At the DFT (r2SCAN) level, a Pt_Ga center in AlGa3P4 (space group P-43m) (an ordered alloy) shows a distance from the Pt atom to its nearest neighbour, P (charge +2) of 2.32 Å, a displacement of the Pt atom from the lattice site (charge +2) of 0.07 Å, a distance from the Pt atom to its nearest neighbour, P (charge -2) of 2.33 Å, a displacement of the Pt atom from the lattice site (charge -2) of 0.01 Å, a distance from the Pt atom to its nearest neighbour, P (charge -3) of 2.32 Å and a displacement of the Pt atom from the lattice site (charge -3) of 0.02 Å.
According to RPBE on r2SCAN geometries, vacancy-assisted Co migration in titanium disilicide (TiSi2) (space group Cmcm) (on Si's site, paired with a vacancy of Si, axes a < c < b) (remark: not checked against measurements; activation energies built on it missed their lab check) has a migration barrier (within the (010) plane) of 1.14 eV, a upper bound on the migration barrier (in all three dimensions) of 2.27 eV and a top of the highest hop in which the guest moves (above the lowest guest-vacancy pair) of 1.14 eV.